[r²SCAN] Ga2CS [I-42d] (remark: without LO-TO splitting): top zone-centre optical mode = 704 cm^-1
[r²SCAN] Ga3BSb4 [P-4m2] (remark: without LO-TO splitting): top zone-centre optical mode = 500 cm^-1
[GGA-PBEsol] ordered Ba0.5Ca0.5AuZn [P-3m1] (remark: without LO-TO splitting): top zone-centre optical mode = 194 cm^-1
[PET-MAD-S 1.6 (machine-learned potential)] Cr3Si-type Nb3Rh, -0.75% biaxial strain in the (001) plane (remark: without LO-TO splitting): top zone-centre optical mode = 295 cm^-1